DFT results

| Compound | Space group | System | experiment | Method | Remark | Result |
|---|---|---|---|---|---|---|
| PbCdBr2I2 | C2/m | +2.25% shear strain between [010] and [001] | - | G0W0+BSE | - | binding energy of the lowest direct exciton 0.696 eV; refractive index at 589 nm with excitons 2.275 |
| KNa2TlBrCl3 | Pm | under biaxial strain of -1.5% in the (001) plane | - | HSE06+BSE | - | binding energy of the lowest direct exciton 0.779 eV; energy of the lowest bright exciton 3.837 eV; refractive index at 589 nm with excitons 2.010 |
| CsYHgF6 | P312 | - | - | HSE06+BSE | - | binding energy of the lowest direct exciton 2.280 eV; energy of the lowest bright exciton 3.829 eV; refractive index at 589 nm with excitons 1.546 |
| wurtzite beryllium oxide | P63mc | - | exciton binding energy 175 meV (wurtzite), refractive index 1.719 (hexagonal, 293 K) | HSE06+BSE | - | binding energy of the lowest direct exciton 0.664 eV; energy of the lowest bright exciton 8.911 eV; refractive index at 589 nm with excitons 1.792 |
| strontium peroxide | C2/c | - | - | HSE06+BSE | - | binding energy of the lowest direct exciton 2.435 eV; energy of the lowest bright exciton 4.618 eV; refractive index at 589 nm with excitons 1.855 |
| KHfF5 | Immm | - | - | HSE06+BSE | - | binding energy of the lowest direct exciton 3.633 eV; energy of the lowest bright exciton 6.536 eV; refractive index at 589 nm with excitons 1.436 |
| MgAgCl3 | R-3 | +3% biaxial strain in the (0001) plane | - | HSE06+BSE | - | binding energy of the lowest direct exciton 0.641 eV; energy of the lowest bright exciton 4.088 eV; refractive index at 589 nm with excitons 1.956 |
| NaCdAsO4 | I-4 | - | - | HSE06+BSE | - | binding energy of the lowest direct exciton 0.929 eV; energy of the lowest bright exciton 3.547 eV; refractive index at 589 nm with excitons 1.792 |
| ScLu2AlO6 | C2/m | using the ScIn2AlO6 cell parameters | - | HSE06+BSE | doubtful | binding energy of the lowest direct exciton 0.558 eV; refractive index at 589 nm with excitons 2.060 |
| Cs2MgCl4 | I4/mmm | - | - | HSE06+BSE | - | binding energy of the lowest direct exciton 0.926 eV; energy of the lowest bright exciton 5.425 eV; refractive index at 589 nm with excitons 1.794 |
| SnSH2 | Cm | - | - | HSE06+BSE | - | binding energy of the lowest direct exciton 0.635 eV; energy of the lowest bright exciton 2.543 eV |
| RbMgInCl6 | P312 | using the RbMgBiCl6 cell parameters | - | HSE06+BSE | - | binding energy of the lowest direct exciton 1.765 eV; energy of the lowest bright exciton 3.736 eV; refractive index at 589 nm with excitons 1.785 |
| Na3TeO3F3 | R3 | under 3 GPa pressure | - | HSE06+BSE | - | binding energy of the lowest direct exciton 2.328 eV; energy of the lowest bright exciton 3.449 eV |
| HfO2 | Pca21 | -1.5% uniaxial strain along [001] | unstrained HfO2 (phase not stated): refractive index 1.95 (infrared) | G0W0+BSE | - | binding energy of the lowest direct exciton 0.550 eV; refractive index at 589 nm with excitons 2.239 |
| BaTiAs2O8 | P-3m1 | - | - | HSE06+BSE | - | binding energy of the lowest direct exciton 1.137 eV; refractive index at 589 nm with excitons 1.990 |
| LiTaF6 | C2/m | - | - | HSE06+BSE | - | binding energy of the lowest direct exciton 3.905 eV; energy of the lowest bright exciton 5.871 eV; refractive index at 589 nm with excitons 1.526 |
| NaPN2 | I-42d | using the CuPN2 cell parameters | - | HSE06+BSE | - | binding energy of the lowest direct exciton 0.521 eV; energy of the lowest bright exciton 5.429 eV; refractive index at 589 nm with excitons 1.982 |
| zirconium silicate | I-4m2 | - | ZrSiO4 (zircon, I41/amd): refractive index 1.92 (visible light) | HSE06+BSE | - | binding energy of the lowest direct exciton 0.709 eV; refractive index at 589 nm with excitons 1.982 |
| LaPO3 | R3m | - | - | HSE06+BSE | doubtful | binding energy of the lowest direct exciton 0.743 eV; energy of the lowest bright exciton 4.133 eV; refractive index at 589 nm with excitons 2.122 |
| CaTiF6 | Fm-3m | - | - | HSE06+BSE | - | binding energy of the lowest direct exciton 3.804 eV; energy of the lowest bright exciton 4.571 eV; refractive index at 589 nm with excitons 1.558 |
| Lu2Si2O7 | C2/m | -1.5% biaxial strain in the (100) plane | Lu2Si2O7 (C2/m): refractive index 1.74 (Ce-doped) | HSE06+BSE | doubtful | binding energy of the lowest direct exciton 1.056 eV; energy of the lowest bright exciton 5.441 eV; refractive index at 589 nm with excitons 1.851 |
| delafossite silver aluminate | R-3m | - | - | HSE06+BSE | - | binding energy of the lowest direct exciton 0.428 eV; energy of the lowest bright exciton 3.912 eV; refractive index at 589 nm with excitons 2.468 |
| RbKGaF5 | Pmmm | - | - | HSE06+BSE | - | binding energy of the lowest direct exciton 2.217 eV; energy of the lowest bright exciton 6.351 eV; refractive index at 589 nm with excitons 1.469 |
| magnesium carbonate | P321 | -2% [0001] uniaxial strain | unstrained MgCO3 (trigonal): refractive index 1.7 (at 589 nm, higher of two listed values) | G0W0+BSE | - | binding energy of the lowest direct exciton 2.980 eV; energy of the lowest bright exciton 7.268 eV; refractive index at 589 nm with excitons 1.652 |
| wolframite-type scandium niobate | P2/c | - | - | HSE06+BSE | - | binding energy of the lowest direct exciton 0.636 eV; energy of the lowest bright exciton 4.719 eV; refractive index at 589 nm with excitons 2.342 |
| strontium hexafluorosilicate | Fm-3m | - | - | HSE06+BSE | - | binding energy of the lowest direct exciton 2.149 eV; refractive index at 589 nm with excitons 1.388 |
| Sr2Nb2O7 | C2/m | - | Sr2Nb2O7 (Cmc21): refractive index 2.06 (at 589 nm, least principal value) | HSE06+BSE | - | binding energy of the lowest direct exciton 1.598 eV; energy of the lowest bright exciton 4.224 eV; refractive index at 589 nm with excitons 1.943 |
| CsSiS3 | P-1 | - | - | HSE06+BSE | - | binding energy of the lowest direct exciton 0.785 eV; refractive index at 589 nm with excitons 2.342 |
| Zr3SiO8 | I-42m | - | - | HSE06+BSE | - | binding energy of the lowest direct exciton 0.736 eV; energy of the lowest bright exciton 5.408 eV; refractive index at 589 nm with excitons 2.195 |
| Rb2BeO2 | I4/mmm | - | - | HSE06+BSE | - | binding energy of the lowest direct exciton 0.966 eV; refractive index at 589 nm with excitons 1.758 |
| CsBeCl3 | C2/m | - | - | HSE06+BSE | - | binding energy of the lowest direct exciton 1.041 eV; energy of the lowest bright exciton 6.276 eV; refractive index at 589 nm with excitons 1.758 |
| AlPS4 | P222 | - | - | HSE06+BSE | - | binding energy of the lowest direct exciton 1.166 eV; refractive index at 589 nm with excitons 2.198 |